Task: estimate the DFT (LDA) result for ordered Sr0.5Ca0.5SnO3 [P4/mmm, no. 123] (remark: doubtful: it includes the strain energy of another functional's geometry).
Answer: formation energy per atom -2.5 eV/atom